Simulation summary

Compound & Space group & System & Theory & Remark & Result & experiment \\
\hline
AuInO2 & R-3m & - & r2SCAN & - & lowest q = 0 optical phonon frequency ν$_{opt}$ (minus sign if imaginary) 96.66 cm^-1 & - \\
Ti$_{3}$VIn$_{2}$ & P4/mmm, no. 123 & external pressure of 10 GPa & SOGGA11 & - & lowest q = 0 optical phonon frequency ν$_{opt}$ (minus sign if imaginary) 94.09 cm^-1 & - \\
HfW$_{2}$S$_{6}$ & P-31m, no. 162 & - & vdW-DF-C09 & - & lowest q = 0 optical phonon frequency ν$_{opt}$ (minus sign if imaginary) -76.11 cm^-1 & - \\
monoclinic ZrO2 & P21/c & at 10 GPa & r2SCAN & - & lowest q = 0 optical phonon frequency ν$_{opt}$ (minus sign if imaginary) 188.0 cm^-1; direction-averaged lattice contribution to the thermal conductivity at room temperature 16.52 W m-1 K-1; isotopically pure lattice thermal conductivity κ$_{pure}$ at room temperature, averaged over x, y and z 16.75 W m-1 K-1 & ZrO2 (monoclinic, P21/c): thermal conductivity 7.1 W/(m K) (ceramic, 298 K, undoped) \\
Mg4PtCu & I422 & - & PET-OMat-S (machine-learned potential) & - & lowest q = 0 optical phonon frequency ν$_{opt}$ (minus sign if imaginary) 118.4 cm^-1 & - \\
Ti2PdAl8 & P4/mmm & - & EAM (force field) & doubtful: it relaxed to a cell whose proportions differ from the given one's by over 8% & lowest q = 0 optical phonon frequency ν$_{opt}$ (minus sign if imaginary) 75.48 cm^-1 & - \\
fct FePt & - & uniaxially strained by +1% along [100] & HSE12s & - & lowest q = 0 optical phonon frequency ν$_{opt}$ (minus sign if imaginary) 160.5 cm^-1 & - \\
GaBAs$_{2}$ & R3m, no. 160 & external pressure of 7.5 GPa & AM05 & - & lowest q = 0 optical phonon frequency ν$_{opt}$ (minus sign if imaginary) 76.34 cm^-1 & - \\